DFT results

According to HSE06 hybrid DFT, KCmSiS4 (P21) has a calculated band gap of 3.80 eV.

At the r2SCAN+rVV10 level, the rubidium sodium cerium sulfide Rb4NaCe3S8 (R-3m) shows a calculated band gap of 0.00 eV.

According to HSE06 hybrid DFT, the cadmium vanadium oxide CdVO3 (Pnma) has a calculated band gap of 2.82 eV.

At the HSE06 hybrid DFT level, Fr2TlAsCl6 (Fm-3m) shows a calculated band gap of 1.91 eV.